{"formula": "FeCoB2", "sg": "P21/m", "case": "-1% biaxial strain in the (100) plane", "xc": "DFT (PBEsol)", "longest distance from Co to its first shell of neighbours [Å]": 2.128, "strain normal to the (100) plane [%]": 0.942}